DFT results

tetragonal Mn<sub>4</sub>AgAl<sub>5</sub> in P4/mmm by DFT (PBEsol) -> D<sub>calc</sub> 5.757 g/cm³, ⟨d<sub>NN</sub>⟩ 2.580 angstrom, cell parameter a 2.754 angstrom, c 17.59 angstrom, mean bond length between the Ag site and its 12 nearest neighbours 2.826 angstrom
rutile-type zirconia by DFT (r2SCAN) -> D<sub>calc</sub> 5.293 g/cm³, ⟨d<sub>NN</sub>⟩ 2.106 angstrom, cell parameter a 4.870 angstrom, c 3.260 angstrom, minimum nearest-neighbour distance for Zr 2.106 angstrom [expt.: ZrO2 (baddeleyite, P21/c): density 5.69 g/cm³]
triclinic Co<sub>2</sub>PdSe<sub>4</sub> in P-1, ordered P-1 structure by DFT (r2SCAN) -> D<sub>calc</sub> 7.271 g/cm³, ⟨d<sub>NN</sub>⟩ 2.354 angstrom, cell parameter a 6.276 angstrom, unit cell dimension b 6.765 angstrom, c 6.988 angstrom
rhombohedral ZrV<sub>2</sub>CrC<sub>4</sub> in R3m by DFT (r2SCAN) -> D<sub>calc</sub> 6.134 g/cm³, ⟨d<sub>NN</sub>⟩ 2.125 angstrom, cell parameter a 3.061 angstrom, c 29.34 angstrom, mean bond length between the V site and its 6 nearest neighbours 2.112 angstrom
Ba2MgSeO6 in Fm-3m, -1.2% biaxial strain in the (001) plane by DFT (r2SCAN) -> D<sub>calc</sub> 6.309 g/cm³, ⟨d<sub>NN</sub>⟩ 2.049 angstrom, shortest Mg–neighbor distance in the first coordination shell 2.107 angstrom, maximum distance from Mg to its first-shell neighbors 2.196 angstrom, strain along the (001) plane normal 1.239 %
tetragonal Ta<sub>2</sub>CoPt<sub>2</sub>CuAl<sub>2</sub> in P-4m2 by DFT (r2SCAN) -> D<sub>calc</sub> 12.97 g/cm³, ⟨d<sub>NN</sub>⟩ 2.675 angstrom, cell parameter a 4.438 angstrom, mean bond length between the Ta site and its 8 nearest neighbours 2.684 angstrom
rhombohedral F (fluorine) in R-3m by HSE06+D3 -> D<sub>calc</sub> 1.953 g/cm³ [expt.: F2 (solid): density 1.9 g/cm³]
rhombohedral CoNi<sub>2</sub>Sn<sub>4</sub> in R-3m by DFT (r2SCAN) -> D<sub>calc</sub> 8.500 g/cm³, ⟨d<sub>NN</sub>⟩ 2.554 angstrom, cell parameter a 4.070 angstrom, c 26.61 angstrom, average distance from the Sn site to its first coordination shell 2.728 angstrom
FeCuSbAsSe6 in R3 by DFT (PBEsol) -> D<sub>calc</sub> 6.142 g/cm³, ⟨d<sub>NN</sub>⟩ 2.399 angstrom, cell parameter a 6.491 angstrom, c 17.56 angstrom, mean bond length between the Se site and its 2 nearest neighbours 2.403 angstrom
orthorhombic Sc<sub>3</sub>RhGaAl<sub>2</sub>SnGe in Imm2 by DFT (r2SCAN) -> D<sub>calc</sub> 5.567 g/cm³, ⟨d<sub>NN</sub>⟩ 2.660 angstrom, cell parameter a 8.238 angstrom, unit cell dimension b 11.71 angstrom, c 6.836 angstrom
L12 Ni<sub>3</sub>Ge by DFT (PBEsol) -> D<sub>calc</sub> 9.423 g/cm³, ⟨d<sub>NN</sub>⟩ 2.493 angstrom, cell parameter a 3.526 angstrom, mean bond length between the Ni site and its 12 nearest neighbours 2.493 angstrom [expt.: a = 3.567 Å (Cu3Au type)]
Nb3TeCl7 in P3m1 by r2SCAN+D3(BJ) -> D<sub>calc</sub> 4.024 g/cm³, ⟨d<sub>NN</sub>⟩ 2.497 angstrom, cell parameter a 6.876 angstrom, c 6.596 angstrom, average distance from the Cl site to its first coordination shell 2.514 angstrom
rhombohedral ScIn<sub>2</sub>S<sub>4</sub> in R-3m by r2SCAN+D3(BJ) -> D<sub>calc</sub> 3.978 g/cm³, ⟨d<sub>NN</sub>⟩ 2.510 angstrom, cell parameter a 3.876 angstrom, c 38.78 angstrom, average distance from the S site to its first coordination shell 2.553 angstrom
orthorhombic FeSn<sub>2</sub>TaO<sub>8</sub> in Immm by hybrid DFT (HSE06) (remark: not the ground state) -> D<sub>calc</sub> 7.190 g/cm³, ⟨d<sub>NN</sub>⟩ 1.991 angstrom, cell parameter a 6.614 angstrom, unit cell dimension b 6.725 angstrom, c 12.51 angstrom, mean bond length between the Fe site and its 6 nearest neighbours 2.037 angstrom
orthorhombic Sc<sub>5</sub>Sb<sub>4</sub>O in Immm by DFT (r2SCAN) -> D<sub>calc</sub> 5.365 g/cm³, ⟨d<sub>NN</sub>⟩ 2.729 angstrom, cell parameter a 3.815 angstrom, unit cell dimension b 5.793 angstrom, c 20.39 angstrom, mean bond length between the O site and its 6 nearest neighbours 2.593 angstrom
orthorhombic B<sub>3</sub>N in Cmmm by r2SCAN+rVV10 -> D<sub>calc</sub> 1.313 g/cm³, ⟨d<sub>NN</sub>⟩ 1.498 angstrom, cell parameter a 5.904 angstrom, unit cell dimension b 5.986 angstrom, c 6.646 angstrom, mean bond length between the B site and its 3 nearest neighbours 1.648 angstrom
Li2AgSb in Amm2 by DFT (PBEsol) -> D<sub>calc</sub> 4.275 g/cm³, ⟨d<sub>NN</sub>⟩ 2.680 angstrom, cell parameter a 4.770 angstrom, unit cell dimension b 5.153 angstrom, c 7.696 angstrom, average distance from the Li site to its first coordination shell 3.114 angstrom
tetragonal Zn<sub>2</sub>NF (zinc nitride fluoride) in I4<sub>1</sub>/amd by DFT (r2SCAN) -> D<sub>calc</sub> 6.145 g/cm³, cell parameter a 4.139 angstrom, c 10.33 angstrom, mean bond length between the Zn site and its 5 nearest neighbours 2.120 angstrom
monoclinic MgCdHg<sub>4</sub>Se<sub>2</sub>Te<sub>4</sub> in C2 by hybrid DFT (HSE06) -> D<sub>calc</sub> 6.869 g/cm³, ⟨d<sub>NN</sub>⟩ 2.601 angstrom, cell parameter a 21.35 angstrom, unit cell dimension b 4.901 angstrom, c 7.670 angstrom, conventional-cell β 104.4 deg
rhombohedral PbB<sub>2</sub>ZrO<sub>6</sub> in R-3 by DFT (r2SCAN) -> D<sub>calc</sub> 5.561 g/cm³, ⟨d<sub>NN</sub>⟩ 1.572 angstrom, cell parameter a 5.087 angstrom, c 16.63 angstrom, mean bond length between the Zr site and its 6 nearest neighbours 2.095 angstrom
rhombohedral ZnSc<sub>2</sub>SnO<sub>6</sub> in R3 by DFT (PBEsol) -> D<sub>calc</sub> 5.308 g/cm³, ⟨d<sub>NN</sub>⟩ 2.039 angstrom, cell parameter a 5.305 angstrom, c 14.25 angstrom, mean bond length between the Zn site and its 6 nearest neighbours 2.172 angstrom
rhombohedral Mn<sub>2</sub>Co<sub>4</sub>Pd in R3m by DFT (PBEsol) -> D<sub>calc</sub> 9.729 g/cm³, ⟨d<sub>NN</sub>⟩ 2.433 angstrom, cell parameter a 2.505 angstrom, c 42.58 angstrom, mean bond length between the Mn site and its 12 nearest neighbours 2.465 angstrom
rhombohedral Sc<sub>2</sub>Rh<sub>4</sub>ZnIn in R-3m by DFT (r2SCAN) -> D<sub>calc</sub> 9.082 g/cm³, ⟨d<sub>NN</sub>⟩ 2.661 angstrom, cell parameter a 4.448 angstrom, c 21.83 angstrom, mean bond length between the In site and its 8 nearest neighbours 2.749 angstrom
tetragonal ScTi<sub>5</sub>Fe<sub>4</sub>Cu<sub>2</sub> in I4/mmm by DFT (r2SCAN) -> D<sub>calc</sub> 6.452 g/cm³, ⟨d<sub>NN</sub>⟩ 2.560 angstrom, cell parameter a 4.218 angstrom, c 18.36 angstrom, mean bond length between the Sc site and its 14 nearest neighbours 2.786 angstrom
tetragonal Cu<sub>2</sub>AuIn in P4/mmm by DFT (r2SCAN) -> D<sub>calc</sub> 11.84 g/cm³, ⟨d<sub>NN</sub>⟩ 2.758 angstrom, cell parameter a 4.061 angstrom, c 3.732 angstrom, mean bond length between the Cu site and its 12 nearest neighbours 2.796 angstrom
Ga5InN6 in P2/m by DFT (r2SCAN) -> D<sub>calc</sub> 7.582 g/cm³, ⟨d<sub>NN</sub>⟩ 2.109 angstrom, cell parameter a 5.285 angstrom, unit cell dimension b 3.041 angstrom, c 7.460 angstrom, conventional-cell β 90.05 deg
orthorhombic Cs<sub>2</sub>Mg<sub>2</sub>Zn<sub>6</sub>As<sub>3</sub>P<sub>3</sub> in Fmm2, Fmm2-ordered, unlike-pair fraction 47% by hybrid DFT (HSE06) -> D<sub>calc</sub> 4.526 g/cm³, ⟨d<sub>NN</sub>⟩ 2.657 angstrom, cell parameter a 8.330 angstrom, unit cell dimension b 8.491 angstrom, c 21.25 angstrom
rhombohedral CuSnSi<sub>2</sub>O<sub>6</sub> in R-3 by r2SCAN+rVV10 -> D<sub>calc</sub> 5.322 g/cm³, ⟨d<sub>NN</sub>⟩ 1.830 angstrom, cell parameter a 4.758 angstrom, c 31.94 angstrom, mean bond length between the Cu site and its 3 nearest neighbours 1.954 angstrom
TiTa15 in Pm-3m by DFT (r2SCAN) -> D<sub>calc</sub> 15.93 g/cm³, ⟨d<sub>NN</sub>⟩ 2.857 angstrom, cell parameter a 6.604 angstrom, mean bond length between the Ta site and its 8 nearest neighbours 2.859 angstrom
tetragonal NbNi<sub>6</sub>Si in P4/mmm by DFT (PBEsol) -> D<sub>calc</sub> 8.807 g/cm³, ⟨d<sub>NN</sub>⟩ 2.470 angstrom, cell parameter a 3.568 angstrom, c 7.008 angstrom, mean bond length between the Nb site and its 12 nearest neighbours 2.541 angstrom
triclinic CuGaCl<sub>4</sub> in P-1 by rev-vdW-DF2 -> D<sub>calc</sub> 3.181 g/cm³, ⟨d<sub>NN</sub>⟩ 2.224 angstrom, cell parameter a 6.073 angstrom, unit cell dimension b 6.565 angstrom, c 7.206 angstrom, mean bond length between the Cu site and its 2 nearest neighbours 2.309 angstrom
tetragonal SnGe<sub>2</sub>SiS<sub>8</sub> in P-4 by DFT (PBEsol) -> D<sub>calc</sub> 3.155 g/cm³, ⟨d<sub>NN</sub>⟩ 2.209 angstrom, cell parameter a 5.601 angstrom, c 9.203 angstrom, mean bond length between the S site and its 2 nearest neighbours 2.258 angstrom